Computed values

When CdTe (001) covered by PtGa2 is calculated with r²SCAN, the interface energy is 1.44 J/m².
When InGaP2 (001) covered by Tb is calculated with r²SCAN, the interface energy is -3.66 J/m².
We ran r²SCAN on BAs (110) covered by Pt and found that its interface energy is -0.0716 J/m².
When BeTe (110) covered by NbB2 is calculated with r²SCAN, the interface energy is 1.49 J/m².
We ran r²SCAN on InGaP2 (001) covered by Re and found that its interface energy is 1.20 J/m².
We ran r²SCAN on AlGaAs2 (110) covered by Au and found that its interface energy is 0.598 J/m².
We ran r²SCAN on AlGaAs2 (001) covered by AuGa2 and found that its interface energy is 0.673 J/m².
When Ga2AsSb (001) covered by Sn is calculated with r²SCAN, the interface energy is 0.435 J/m².
When CaSi on InGaP2(110) is calculated with r²SCAN, the interface energy is -0.599 J/m².
When SiGe (110) covered by LaSi is calculated with r²SCAN, the interface energy is 0.164 J/m².
When InGaP2 (001) covered by Ta is calculated with r²SCAN, the interface energy is 0.0694 J/m².
We ran r²SCAN on YAs on AlP(110) and found that its interface energy is 0.815 J/m².
We ran r²SCAN on BeTe (001) covered by Hf and found that its interface energy is 0.303 J/m².
When CdTe (110) covered by PtGe2 is calculated with r²SCAN, the interface energy is 0.800 J/m².
We ran r²SCAN on Re on BP(001) and found that its interface energy is 1.72 J/m².
We ran r²SCAN on NiGa on Si(001) and found that its interface energy is 0.524 J/m².
We ran r²SCAN on InGaP2 (001) covered by CoSi2 and found that its interface energy is 1.32 J/m².
We ran r²SCAN on InAlAs2 (110) covered by Sr and found that its interface energy is -2.47 J/m².
When Ge (110) covered by Ag is calculated with r²SCAN, the interface energy is 0.832 J/m².
We ran r²SCAN on AlGaSb2 (001) covered by Cu and found that its interface energy is 0.828 J/m².
We ran r²SCAN on CdZnTe2 (001) covered by Sb and found that its interface energy is 0.621 J/m².
We ran r²SCAN on Zn on In2AsP(001) and found that its interface energy is 0.476 J/m².
When In2AsP (001) covered by Sb is calculated with r²SCAN, the interface energy is 0.450 J/m².
When Ga2AsP (001) covered by Mo is calculated with r²SCAN, the interface energy is 1.10 J/m².
When AlAs (001) covered by MoSi2 is calculated with r²SCAN, the interface energy is 2.19 J/m².
We ran r²SCAN on GaSb (100) covered by Pd2Si and found that its interface energy is 0.579 J/m².
When SiGe (110) covered by ZrSi2 is calculated with r²SCAN, the interface energy is 1.15 J/m².
We ran r²SCAN on InGaAs2 (001) covered by WSi2 and found that its interface energy is 1.88 J/m².
We ran r²SCAN on CdS (000-1) covered by Dy and found that its interface energy is -4.39 J/m².
We ran r²SCAN on Au on GaP(001) and found that its interface energy is 0.661 J/m².
When Si (111) covered by CaGe2 is calculated with r²SCAN, the interface energy is -0.202 J/m².
When BAs (110) covered by ErSi is calculated with r²SCAN, the interface energy is -0.127 J/m².